{"compound": "Li2SnPb3Cl10", "space_group": "P1", "method": "LDA", "remark": "doubtful: it includes the strain energy of another functional's geometry", "ΔEf [eV/atom]": -1.47}
{"compound": "chloromagnesite (MgCl2)", "system": "isolated sheet, 1 monolayer", "method": "rev-vdW-DF2", "electron affinity (EA) [eV]": 2.46}
{"compound": "Cs2KCrBr6", "space_group": "Fm-3m", "method": "PBEsol", "largest local magnetic moment (spin contribution) [μB]": 2.841, "Poisson's ratio (Voigt–Reuss–Hill average)": 0.309, "vL (polycrystal) [km s⁻¹]": 2.596, "transverse elastic wave velocity in the polycrystal [km s⁻¹]": 1.365, "Debye temperature derived from elastic moduli [K]": 140.0}
{"compound": "Y3Co", "space_group": "Pnma", "method": "MS1", "D(E) averaged from about 0.4 eV below to about 0.4 eV above EF [states/eV per atom]": 1.047}
{"compound": "Pt2PdGe4", "space_group": "R-3m", "system": "(11-20) surface, 6.0 Å film", "method": "HSE06", "calculated bandgap energy [eV]": 0.00}
{"compound": "TiNbSi2As2", "space_group": "P4mm", "system": "neutral arsenic-site vacancy (next to 4 As, 4 Nb and 1 Ti), 24-atom host supercell", "method": "r2SCAN", "average nearest-neighbor outward relaxation at the defect site [Å]": 0.004, "maximum host-atom displacement [Å]": 0.084}
{"compound": "Mn5Si3-type Y5Si3", "system": "potassium dopant on an yttrium site (15-fold site), 1 of 20 replaced", "method": "r2SCAN+SOC", "substitution energy [eV]": 2.67}
{"compound": "Ni2Zr3Ge4", "space_group": "C2/m", "method": "r2SCAN+rVV10", "remark": "doubtful: it includes the strain energy of another functional's geometry", "ΔEf [eV/atom]": -0.73}